DFT results

ZnAg2SiSTe3 (Cm) by HSE06 → volume 27.7 Å³ per atom
Ag3Pd (I4/mmm) by PBEsol → energy of formation -0.05 eV per atom
AlGaPd2Cd4 (P-6m2) by AM05 (remark: doubtful: it includes the strain energy of another functional's geometry) → energy of formation -0.31 eV per atom
Bi2SnPd (Cmmm) by r2SCAN (remark: doubtful) → mean Fermi velocity 8.518 10⁵ m/s
Au2KRbSe2 (Amm2) by PBEsol → volume 30.6 Å³ per atom
AgLiPd2Zr2 (Amm2) by HSE06 → volume 17.6 Å³ per atom
TiTa2W5 (I4/mmm) by r2SCAN → resistivity from phonons at 300 K (in the basal plane) 9.698 μΩ cm, resistivity from phonons at 300 K (along c) 9.316 μΩ cm, electron-phonon coupling constant λ 0.474, electrons' mean free path at 300 K 8.115 nm
elpasolite-type NaK2GaF6 (Fm-3m) by MS1 → theoretical band gap 6.94 eV
Al (Fm-3m), -3.6% uniaxial strain along [111], other dimensions held by HSE06 (remark: doubtful) → energy relative to the unstrained cell 10.34 meV/atom
AuNa2H5 (I4mm) by HISS → theoretical band gap 2.01 eV
Rb3CsH4Po4 (Imm2) by LDA → density of states within about 0.4 eV of the Fermi level 0.428 states/eV per atom
InPt6Si (P4/mmm) by r2SCAN+rVV10 (remark: doubtful: it includes the strain energy of another functional's geometry) → energy of formation -0.40 eV per atom
PtSnGe (F-43m), on the lattice of SnCoGe by AM05 → density of states within about 0.2 eV of the Fermi level 0.370 states/eV per atom, mean Fermi velocity 6.908 10⁵ m/s
SnZnNa2Te4 (I-4) by HSE06 → theoretical band gap 2.02 eV
Ca2TeBr2 (C2/m) by PBE0-1/3 → theoretical band gap 4.63 eV
Ru2YP2 (I4/mmm), +3.38% shear strain between [100] and [001] by PBEsol → lowest optical phonon at the zone centre (negative if imaginary) 116.3 cm⁻¹